Calculated properties

- PdNiGeSi (P4mm, No. 99), +1.6% biaxial strain parallel to (100): PBEsol near-Fermi-level density of states (DOS, window half-width ≈ 0.2 eV) 0.303 states/eV per atom, strain energy per atom 1.832 meV/atom, mean in-plane stress σ∥ (positive = tensile) 1.295 GPa
- RuNiGeSi (Pm): PBE near-Fermi-level density of states (DOS, window half-width ≈ 0.2 eV) 0.404 states/eV per atom
- Fe2RhCo (P4/mmm, No. 123): vdW-DF-C09 near-Fermi-level density of states (DOS, window half-width ≈ 0.2 eV) 0.821 states/eV per atom, ⟨vF⟩ 2.871 10⁵ m/s, spin polarization near EF -66.07 %, maximum spin magnetic moment on a single atom 2.895 Bohr magnetons
- Ga2AlPSb2 (P3m1, No. 156), (0001) plane strained biaxially by +2.25%, remaining dimensions unchanged: PBEsol near-Fermi-level density of states (DOS, window half-width ≈ 0.2 eV) 0.059 states/eV per atom, strain energy per atom 10.37 meV/atom, mean in-plane stress σ∥ (positive = tensile) 2.812 GPa
- Sn2Cu (Fm-3m, No. 225): PBE (remark: doubtful) near-Fermi-level density of states (DOS, window half-width ≈ 0.2 eV) 0.462 states/eV per atom, ⟨vF⟩ 11.27 10⁵ m/s
- zinc-blende NbN: SCAN near-Fermi-level density of states (DOS, window half-width ≈ 0.2 eV) 0.690 states/eV per atom, ⟨vF⟩ 3.948 10⁵ m/s
- ZrTi2Mo2N5 (C2/m, No. 12), -3% biaxial strain parallel to (001): LDA (VWN) near-Fermi-level density of states (DOS, window half-width ≈ 0.2 eV) 0.440 states/eV per atom
- W2HfSi6 (C2/m, No. 12), lattice fixed to that of W2MoSi6: PBEsol near-Fermi-level density of states (DOS, window half-width ≈ 0.2 eV) 0.203 states/eV per atom
- MnRh3B2C2 (P-6m2), +2.4% uniaxial strain along [0001]: LDA near-Fermi-level density of states (DOS, window half-width ≈ 0.2 eV) 0.287 states/eV per atom, strain energy per atom 1.664 meV/atom, uniaxial stress (+ tensile, − compressive) 2.563 GPa
- AgWO3 (Pm-3m, No. 221): PBEsol (remark: doubtful) near-Fermi-level density of states (DOS, window half-width ≈ 0.2 eV) 0.225 states/eV per atom
- CoFe (R-3m, No. 166): r2SCAN near-Fermi-level density of states (DOS, window half-width ≈ 0.2 eV) 0.760 states/eV per atom, ⟨vF⟩ 3.533 10⁵ m/s, spin polarization near EF -67.91 %, maximum spin magnetic moment on a single atom 2.769 Bohr magnetons; vs measured: CoFe (Pm-3m): ordered moment 2.9 μB (for Fe)
- LaMg3Si2 (P6/mmm): PBEsol near-Fermi-level density of states (DOS, window half-width ≈ 0.2 eV) 0.492 states/eV per atom